First-principles data

| Formula | Symmetry | System | lab value | Functional | Remark | Calculated bandgap [eV] |
|---|---|---|---|---|---|---|
| In₇AlSb₈ | Pmm2 | under uniaxial strain of -4.5% in the [001] direction | - | r²SCAN | - | 0.00 |
| InSb | P6₃/mmc | - | InSb (F-43m): band gap 0.17 eV (298 K, direct) | HSE12s | - | 0.00 |
| CeY₃Rh₄P₄ | C2 | -1% equibiaxial strain in (001) | - | r²SCAN | - | 0.00 |
| NbCu₃ | Fm-3m | - | - | PBEsol+DMFT | - | 0.00 |
| CsZn₄N₂As | P4/mmm | - | - | HSE06 | - | 0.25 |
| Ni₆Cu₅Al | Immm | under uniaxial strain of +2% in the [010] direction | - | r²SCAN | - | 0.00 |
| W₅MoNi₂ | P-4m2 | - | - | HSE06 | - | 0.00 |
| HfNbCSb | P-3m1 | - | - | r²SCAN | - | 0.00 |
| ZnMn₂SnO₆ | R3 | ferromagnetic | - | HSE06 | - | 1.13 |
| C6H12Te2 | P-1 | - | - | GW (G₀W₀@r²SCAN) | - | 2.78 |
| NpAl₃ | Pm-3m | +4.5% uniaxial deformation along [110], cell otherwise fixed | - | HSE06 | not the ground state | 0.00 |
| pyrite-type SiN₂ | - | under uniaxial strain of +1.2% in the [001] direction | - | HSE12 | - | 7.27 |